First-principles data

Formula  Method  Remark  0 K thermochemical limit for the reaction [eV]
electron-attachment-induced cleavage of vapor-phase SbCl2 into neutral SbCl and the atomic chlorine anion  ωB97M-V//ωB97X-D3(BJ)  not checked against measurements  -0.36
BCl2⁺ + SiH3 + 2e⁻ channel in electron ionization of gas-phase B(SiH3)Cl2  r2SCAN-D4//ωB97X-D3(BJ)  not checked against measurements  10.83
gas-phase ion-pair formation e⁻ + InMe2(iPr) → InMe2⁻ + iPr⁺ + e⁻  CCSD(T)//ωB97X-D3(BJ)  not checked against measurements  8.45
formation of the LaBr2⁺/Br⁻ ion pair in electron collisions with free LaBr3 molecules  ωB97M-V//ωB97X-D3(BJ)  not checked against measurements  7.35